{"compound": "tetragonal Ba2GaN2OSnTa", "space_group": "P4/nmm", "method": "DFT (r2SCAN)", "net magnetic moment [μB per atom]": 0.0}